Computed values

tetragonal Bi$_3$O$_2$S$_3$ in I4/mmm was studied in r2SCAN+rVV10, where its volumetric mass density equals 7.63 g cm⁻³.
Within r²SCAN, rhombohedral Mg$_4$Pt$_5$Sb$_4$ in R3m is found to have a volumetric mass density of 10.1 g cm⁻³.
orthorhombic Ca$_4$GaN in Cmcm was studied in r2SCAN+rVV10, where its volumetric mass density equals 2.65 g cm⁻³.
Within r2SCAN+rVV10, hexagonal Rb$_5$AuAs$_2$ in P6$_3$/mmc (remark: elastically unstable) is found to have a volumetric mass density of 4.29 g cm⁻³.
monoclinic MgV$_3$O(PO$_4$)$_3$ in P2$_1$ was studied in r2SCAN+U, where its volumetric mass density equals 3.31 g cm⁻³.
Sn2GeS4 in P21/m was studied in r2SCAN+rVV10, where its volumetric mass density equals 4.22 g cm⁻³.
orthorhombic La$_8$AgAl$_2$ in Immm was studied in r²SCAN, where its volumetric mass density equals 6.13 g cm⁻³.
hexagonal NbCo$_3$ in P6$_3$/mmc was studied in r²SCAN, where its volumetric mass density equals 9.28 g cm⁻³.
orthorhombic Ti$_{12}$In$_3$Sb in Pmmm was studied in r²SCAN, where its volumetric mass density equals 5.99 g cm⁻³.
Within r²SCAN, Ti4Mn3Ga in Pmmm is found to have a volumetric mass density of 6.12 g cm⁻³.
hexagonal Ca$_6$RuTe$_2$ in P$\bar{6}$2m was studied in r2SCAN+rVV10, where its volumetric mass density equals 3.74 g cm⁻³.
C8H6O5Zn in C2/c was studied in r2SCAN+rVV10, where its volumetric mass density equals 2.07 g cm⁻³.